Calculated properties

Calculations on a Sc atom occupying a Sn lattice site (ScSn) in rutile stannic oxide with DFT (r2SCAN) yield a nearest-neighbour Sc–O distance, charge state 0 of 2.01 Å, a Sc off-site displacement, q = 0 of 0.14 Å, a nearest-neighbour Sc–O distance, charge state -1 of 2.09 Å and a Sc off-site displacement, q = -1 of 0.00 Å. Calculations on a Sc atom occupying a Ga lattice site (ScGa) in indium gallium zinc oxide [R3m] with hybrid DFT (HSE06) yield a nearest-neighbour Sc–O distance, charge state 0 of 1.99 Å and a Sc off-site displacement, q = 0 of 0.02 Å.